Computed values

crystal	symmetry	functional	B0 [GPa]
SrAgPdGe2	I-4m2	PET-MAD-S 1.6 (machine-learned potential)	77
ZnAlBS4	I-4, tetragonal	DFT-PBEsol	65
TiSiC2	P-4m2, tetragonal	DFT-PBEsol	190
ordered CuScS0.5Te1.5	C2, monoclinic	MACE-MPA-0 (machine-learned potential)	46